Computed values

- Ti2GdB6 in Pmma: DFT (PBE) largest local moment 6.89 μ_B, μ_0M 0.00 T, absolute value of the spin polarization at E_F 0.0 %, min(E_non-FM) − E_FM -3 meV per magnetic atom
- TiSrF4 in I4_1/amd: DFT (r2SCAN) largest local moment 1.50 μ_B, μ_0M 0.29 T, min(E_non-FM) − E_FM 2 meV per magnetic atom
- Sn3MnS4 in Pmn2_1: DFT (r2SCAN) largest local moment 4.01 μ_B, μ_0M 0.00 T, min(E_non-FM) − E_FM -369 meV per magnetic atom
- Ca7Fe2O10 in I4/mmm: r²SCAN+U largest local moment 3.68 μ_B, μ_0M 0.00 T, min(E_non-FM) − E_FM -315 meV per magnetic atom
- Mn8Co3Ni3Pt2 in Pm-3m: DFT (r2SCAN) largest local moment 3.62 μ_B, μ_0M 2.09 T, absolute value of the spin polarization at E_F 90 %, min(E_non-FM) − E_FM 122.8 meV per magnetic atom
- VRb2Cl4 in Cmcm: r²SCAN+rVV10 largest local moment 2.31 μ_B, μ_0M 0.00 T, min(E_non-FM) − E_FM -243 meV per magnetic atom
- NiSnO4H2 in P2_1: DFT (LDA) largest local moment 1.40 μ_B, μ_0M 0.00 T, min(E_non-FM) − E_FM -70 meV per magnetic atom
- BiMn2Li5N2 in Cmcm: DFT (r2SCAN) largest local moment 3.46 μ_B, μ_0M 0.00 T, absolute value of the spin polarization at E_F 0.0 %, min(E_non-FM) − E_FM -870 meV per magnetic atom